Simulation summary

formula  space group  system  method  Seebeck coefficient at 600 K and a carrier concentration of 1e+18 cm⁻³ [uV/K]  Seebeck coefficient at 600 K and a carrier concentration of 1e+19 cm⁻³ [uV/K]  Seebeck coefficient at 600 K and a carrier concentration of 1e+20 cm⁻³ [uV/K]  Seebeck coefficient at 600 K and a carrier concentration of 1e+21 cm⁻³ [uV/K]
CsCu3O2  P-3m1  holes  r²SCAN + SOC  711  514  318  138